DFT-r2SCAN predicts that MgHf(BO$_3$)$_2$ (01$\bar{1}$2) in #148 has a VBM depth below vacuum of 8.1 eV.
r2SCAN+rVV10 predicts that YRu$_3$O$_9$ in #36 has a magnetization M of 0.0 μ_B/atom.
DFT-r2SCAN gives LiAlB$_8$ (1 1 0) in #31 an E$_{surf}$ of 2.1 J m⁻².
r2SCAN+rVV10 gives In$_2$AlN$_3$ in #36 a magnetization M of 0.0 μ_B/atom.
DFT-r2SCAN gives L10 CoNi (1 0 0) in #123 an E$_{surf}$ of 2.7 J m⁻².
DFT-r2SCAN gives TaCr2C2As in P63/mmc a ΔE$_f$ of -0.3 eV per atom.
DFT-r2SCAN gives RhGeO$_4$ (0 1 0) in #65 (slab: large) an E$_{ads}$ of OOH (r2SCAN) of 4.54 eV.
DFT-r2SCAN gives RuRh$_3$ in #221 a ΔE$_f$ of 0.0 eV per atom.
r2SCAN+rVV10 gives MgInAl2AsSe4 in P1 a magnetization M of 0.0 μ_B/atom.
DFT-r2SCAN predicts that SrHgS$_2$ in #62 has a ΔE$_f$ of -1.3 eV per atom.
DFT-r2SCAN predicts that Lu$_3$Al$_3$Ti$_2$O$_{12}$ in #230 has a shear modulus of 85 GPa and a Young modulus of 220 GPa.
DFT-r2SCAN predicts that Ta$_4$MnSi$_3$ in #140 has a shear modulus of 128 GPa and a Young modulus of 319 GPa.
DFT-PBEsol gives the (210) surface of KBaScWO6 in F-43m an E$_{surf}$ of 1.2 J m⁻².
DFT-r2SCAN gives BaAl3Si in P4/mmm a ΔE$_f$ of -0.3 eV per atom.
DFT-HSE06 gives Be$_2$SnSiSbAs$_3$ in #17 a calculated smallest direct gap of 1.09 eV and a calculated E$_g$^SOC of 0.96 eV.
DFT-HSE06 predicts that Li$_3$Cu$_3$Zn$_2$Al$_6$SeS$_{13}$ in #1 has a ΔE$_f$ of -1.1 eV per atom.
DFT-r2SCAN gives Pd$_6$Zn$_2$B in #225 a density of 10.25 g/cm³, a formation energy ΔE$_{cp}$ relative to the most competing phases of 2 meV/atom, a cohesive energy per atom of 4.16 eV per atom and a D(E$_F$) of 0.26 per eV per atom.
DFT (LDA) gives Zr2ZnN in C2/m a bulk elastic modulus of 131 GPa.
DFT-r2SCAN gives SrMnO$_3$ in #62 a weighted surface energy of the Wulff shape of 0.87 J m⁻², a percentage of total facet area from the dominant form in the equilibrium morphology of 46 %, a flatness of the minimum-surface-energy crystal shape of 1.07, a degree of elongation of the equilibrium particle shape of 2.13, a particle sphericity from the Wulff construction of 0.86 and a formation energy of a 5 nm nanoparticle of -2.507 eV per atom.
RPBE predicts that K$_3$Na$_3$Ge$_4$O (11$\bar{2}$0) in #186 (remark: relaxed again to a volume 9% larger than its try's) has a carbon adsorption energy calculated with the RPBE functional of 3.78 eV.
DFT-r2SCAN gives the (331) surface of Th in Fm-3m an E$_{surf}$ of 1.3 J m⁻².
DFT-HSE06 predicts that BaThP$_2$ in #166 has a calculated smallest direct gap of 0.97 eV, a calculated E$_g$^SOC of 0.70 eV, a density of 6.03 g/cm³ and a formation energy ΔE$_{cp}$ relative to the most competing phases of -41 meV/atom.
DFT-r2SCAN predicts that W$_2$NiRu in #63 has a bulk elastic modulus of 301 GPa.
DFT-r2SCAN predicts that a neutral vacant N site in ZrMoN$_2$ in #62 (in the nitrogen-rich limit) has an energy of formation of 2.2 eV.
r2SCAN+rVV10 gives Ga$_3$Al$_{11}$O$_{18}$ in #155 (spin polarization neglected) a density of 3.57 g/cm³ and a cohesive energy per atom of 6.12 eV per atom.
r2SCAN+rVV10 predicts that TaRe in #221 has a density of 18.98 g/cm³, a cohesive energy per atom of 8.68 eV per atom and a D(E$_F$) of 0.207 per eV per atom.
DFT-HSE06 gives BeAl$_4$B$_2$O$_{10}$ in #7 a calculated E$_g$ of 8.1 eV.
DFT-r2SCAN predicts that RhSnF$_7$ in #20 has a shear modulus of 34 GPa and a Young modulus of 88 GPa.
r2SCAN+D4 predicts that Li$_4$(C$_6$H$_4$BO$_3$)(C$_6$H$_4$O$_3$N)$_3$·4H$_2$O in #1 has a calculated smallest direct gap of 1.03 eV.
DFT-r2SCAN gives Ag$_{12}$V$_{12}$BrF$_{71}$ in #6 a V/N of 15 Å3/atom.
DFT-r2SCAN gives PaHfO4 in P2/c a shear modulus of 77 GPa and a Young modulus of 199 GPa.
DFT-r2SCAN gives HfTa$_3$C$_4$ in #221 a V/N of 11 Å3/atom.